Computed values

formula; system; theory; remark; mean length of the Te atom's bonds to the host (in an adatom's place) [Å]; mean length of the Te atom's bonds to the host (in the top atomic layer (a site that bears an adatom)) [Å]; mean length of the Te atom's bonds to the host (in the top atomic layer (a threefold site)) [Å]; mean length of the Te atom's bonds to the host (in the second atomic layer) [Å]; mean length of the Te atom's bonds to the host (in the third atomic layer) [Å]; mean length of the Te atom's bonds to the host (in the sixth atomic layer) [Å]
clean Si(111)-(2×2) with adatoms; neutral Te atom on Si's site, in-plane supercell area 1.54 nm²; r²SCAN+rVV10; includes a rearrangement of the surface; 2.85; 2.79; 2.59; 2.67; 2.68; 2.71